[r2SCAN] amorphous InGaZnO4 (cooled at 270 K/ps), Zn atom (bonded to 4 O; 3.71 Å from the defect) at an O vacancy holding two H (charge 0; as two H on metals; the missing O was bonded to 3 Zn; nearest metals Zn at 1.6 Å, Zn at 2.1 Å, Zn at 2.3 Å, Zn at 3.1 Å and In at 3.7 Å) (remark: such values missed their lab check; a learned potential made the glass): nuclear quadrupole coupling constant C_Q of ⁶⁷Zn = -25.8 MHz, η (EFG) = 0.76
[HSE06 on r2SCAN geometries] amorphous In-Zn-O with In:Zn = 1:3, Zn atom (bonded to 5 O; 3.27 Å from the defect) at an O vacancy holding two H (charge 0; as two H on metals; the missing O was bonded to 1 In and 3 Zn; nearest metals Zn at 1.9 Å, Zn at 2.1 Å, Zn at 2.2 Å, In at 2.3 Å and Zn at 3.0 Å) (remark: such values missed their lab check; a learned potential made the glass): nuclear quadrupole coupling constant C_Q of ⁶⁷Zn = 21.4 MHz
[HSE06 on r2SCAN geometries] a-In–Ga–Zn–O with cation ratio In:Ga:Zn = 5:1:6, Zn atom (bonded to 4 O; 3.18 Å from the defect) at interstitial H (charge -1; as H on metal; nearest metals Zn at 1.9 Å, In at 2.0 Å, In at 2.2 Å, Zn at 3.2 Å and Ga at 3.3 Å) (remark: such values missed their lab check; a learned potential made the glass; usually not the lowest form at this charge): nuclear quadrupole coupling constant C_Q of ⁶⁷Zn = -27.3 MHz
[HSE06 on r2SCAN geometries] a-In–Ga–Zn–O with cation ratio In:Ga:Zn = 1:1:2, Zn atom (bonded to 4 O; 3.41 Å from the defect) at interstitial H (charge -1; as H on metal; nearest metals Zn at 1.7 Å, Zn at 1.7 Å, Zn at 2.7 Å, In at 2.9 Å and Zn at 3.0 Å) (remark: such values missed their lab check; a learned potential made the glass; usually not the lowest form at this charge): nuclear quadrupole coupling constant C_Q of ⁶⁷Zn = 27.1 MHz
[LAK on r2SCAN geometries] a-In–Ga–Zn–O with cation ratio In:Ga:Zn = 1:3:2, Zn atom (bonded to 4 O at 1.91 to 2.01 Å), defect-free, quenched sample 1 (remark: such values missed their lab check; a learned potential made the glass): nuclear quadrupole coupling constant C_Q of ⁶⁷Zn = 22.6 MHz
[HSE06 on r2SCAN geometries] a-In–Ga–Zn–O with cation ratio In:Ga:Zn = 1:1:4, Zn atom (bonded to 5 O; 3.52 Å from the defect) at an O vacancy holding one H (charge +1; as H on metal; the missing O was bonded to 1 In, 1 Ga and 1 Zn; nearest metals In at 1.8 Å, Zn at 2.5 Å, Ga at 2.6 Å, In at 3.2 Å and Zn at 3.4 Å) (remark: such values missed their lab check; a learned potential made the glass; the sign means little, as η is near 1): nuclear quadrupole coupling constant C_Q of ⁶⁷Zn = 23.0 MHz
[HSE06 on r2SCAN geometries] amorphous In-Zn-O with In:Zn = 1:1, Zn atom (bonded to 4 O; 2.64 Å from the defect) at interstitial H (charge -1; as H on metal; nearest metals Zn at 1.6 Å, In at 2.1 Å, In at 2.3 Å, Zn at 2.6 Å and Zn at 3.1 Å) (remark: such values missed their lab check; a learned potential made the glass; usually not the lowest form at this charge; includes a lasting rearrangement of the glass): nuclear quadrupole coupling constant C_Q of ⁶⁷Zn = 18.3 MHz